Calculated properties

[DFT-r2SCAN] La₄Rh₂In₅ [P2/m]: Im ε_inter at ħω = 3 eV = 11, Im ε_inter at ħω = 5 eV = 7.4